| Compound | Symmetry | System | lab value | Method | Remark | Surface energy [J/m2] |
|---|---|---|---|---|---|---|
| (150) CdBa2P2 surface | Cmc2_1, No. 36 | - | - | r2SCAN | - | 0.6 |
| Ca7Ga3N2 | Cmmm | (100) surface | - | r2SCAN+rVV10 | - | 0.8 |
| (110) GaCo4Mn3 surface | I4/mmm, No. 139 | - | - | r2SCAN | - | 2.1 |
| Mn5Co6Ge | P-3m1 | (01-12) surface | - | r2SCAN | - | 2.5 |
| (221) MgBa2Li6 surface | C2/m, No. 12 | - | - | r2SCAN+rVV10 | - | 0.5 |
| (11-1) Sn3NiAg8Te4S8 surface | Cm, No. 8 | - | - | r2SCAN+rVV10 | - | 0.5 |
| MgAl2O4 spinel | Fd-3m | (100) surface | MgAl2O4 (spinel, Fd-3m): mean surface energy 1.8 J/m² (surface enthalpy, average over faces, derived indirectly, oxide melt solution calorimetry) | r2SCAN | may be polar | 2.5 |
| (-111) Ga3In28SbO48 surface | P-1, No. 2 | - | - | r2SCAN | - | 0.9 |
| (100) chalcopyrite SnZnP2 surface | I-42d, No. 122 | - | - | r2SCAN+rVV10 | - | 1.0 |
| (101) InAsS4 surface | I-4, No. 82 | - | - | r2SCAN+rVV10 | may be polar | 0.5 |
| La3HfO | Pm-3m | (111) surface | - | r2SCAN+rVV10 | - | 1.3 |
| Mn2SiO4 | Pnma | (100) surface | - | r2SCAN | - | 0.8 |
| ThTaC2 | Pnma | (001) surface | - | r2SCAN | - | 2.1 |
| (40-3) Nb4PdCo2S12 surface | C2/m, No. 12 | NM calculation | - | r2SCAN+rVV10 | - | 0.3 |
| (10-1) Bi2InNa3 surface | P2_1/c, No. 14 | - | - | r2SCAN+rVV10 | - | 0.5 |
| (331) AlIn3As4 surface | P-43m, No. 215 | - | - | r2SCAN+rVV10 | may be polar | 0.9 |
| (11-20) Cu4Hf3Ge2 surface | P-62m, No. 189 | - | - | r2SCAN | - | 2.0 |
| Ag2SnSe3 | Cc | (110) surface | - | r2SCAN+rVV10 | - | 0.4 |
| (211) WTi2Si2 surface | P4/mbm, No. 127 | - | - | r2SCAN | - | 2.3 |
| (110) CsCl-type AlSc surface | - | - | - | r2SCAN+rVV10 | - | 1.5 |
| (101) In2HgSe4 surface | I-4, No. 82 | - | - | r2SCAN+rVV10 | - | 0.5 |
| double perovskite Ba2NiMoO6 | Fm-3m | (111) surface | - | r2SCAN+U+rVV10 | - | 1.3 |
| (001) ZnCu2GeTeSe3 surface | Cm, No. 8 | - | - | r2SCAN+rVV10 | - | 0.5 |
| BaCu2Sb2 | P4/nmm | (100) surface | - | r2SCAN | - | 0.6 |